Calculated properties

rhombohedral Sn3S4 (R-3m) by r²SCAN+rVV10 => colour CIELAB (L*) 63, colour CIELAB (a*) -5, colour CIELAB (b*) -12, colour CIELAB (C*) 13
cubic BaCaB12 (Fm-3m) by r2SCAN => colour CIELAB (L*) 64, colour CIELAB (a*) -3, colour CIELAB (b*) 0.00, colour CIELAB (C*) 3